Computed values

## Pd5CuIn4 (space group P4/mmm)
SOGGA results
remark: doubtful: it includes the strain energy of another functional's geometry
E_form: -0.47 eV atom⁻¹

## SnPt2SSe5 (space group P3m1), neutral Se vacancy (site 2 of 5), 36-atom cell
r2SCAN+D3(BJ) results
mean outward relaxation of the nearest neighbours around the defect: 0.042 angstrom
largest atomic shift in the host crystal: 0.060 angstrom

## rock-salt CeO, (001) surface, t_film = 12.3 Å
DFT-PBEsol results
E_vac − E_F: 2.24 eV

## RbHS (space group Cmcm), (100) surface, t_film = 9.8 Å
DFT-r2SCAN results
computed minimum direct energy gap: 3.542 eV